[PBEsol] LiSbF6 [R-3]: formation energy = -2.5 eV per atom